* cubic Laves phase TiCr₂, +1.12% shear strain between [001] and [110]: DFT (r2SCAN) average distance from each atom to its closest neighbor 2.542 Å, d_min(Cr–first shell) 2.403 Å, maximum distance from Cr to its first-shell neighbors 2.422 Å
* SiGe₃ (R3m), +3% biaxial strain in the (0001) plane, other dimensions held: DFT (r2SCAN) lowest q = 0 optical phonon frequency ν_opt (minus sign if imaginary) 59.02 cm⁻¹
* rhombohedral trinickel carbide, +1% biaxial strain in the (10-10) plane: DFT (r2SCAN) atomic volume 9.7 Å³ per atom
* Hf₂CN₄ (P-3m1): SCAN+rVV10 effective mass of electrons 0.94 m_e
* SrNi2Zn3 (P6/mmm): LAK atomic volume 17.3 Å³ per atom
* LaAuAl (P-62m): vdW-DF-cx density of states within about 0.2 eV of the Fermi energy 0.510 states/eV per atom
* gallium monosulfide (R-3m), +2.25% shear strain between [11-20] and [0001]: BEEF-vdW strain energy Es 0.077 meV per atom, shear stress component 0.033 GPa
* ZrNb₃C₂P₂ (P3m1): DFT (r2SCAN) ΔHf -1.02 eV atom⁻¹
* AgCuZnGeTe₄ (I-4), +0.75% biaxial strain in the (001) plane: DFT (PBEsol) atomic volume 28.3 Å³ per atom
* MgZnZr2Rh2 (Imma): r²SCAN+rVV10 calculated band gap Eg 0.00 eV
* In₃Ga₄PAs₆ (Cm): DFT (r2SCAN) lattice constant a 17.99 Å, unit-cell parameter b 4.115 Å, unit-cell parameter c 10.08 Å, crystal density 5.298 g/cm3, average distance from each atom to its closest neighbor 2.471 Å, angle between the a and c axes of the conventional cell 112.1 deg
* TiRhAg₂ (I4/mmm), at 4.5 GPa: DFT (PBEsol) atomic volume 14.9 Å³ per atom
* WNi₄ (I4/m): DFT (r2SCAN) density of states within about 0.4 eV of the Fermi energy 0.966 states/eV per atom
* In₅Al₃P₈ (R3m): optB88-vdW effective mass of electrons 0.10 m_e
* Ba2SrRuO6 (R-3): DFT (PBEsol) (remark: not the ground state; without LO-TO splitting) top zone-centre optical mode 728 cm⁻¹
* elemental silicon (Cmcm): optB88-vdW density of states within about 0.2 eV of the Fermi energy 0.393 states/eV per atom, average vF 14.41 10⁵ m/s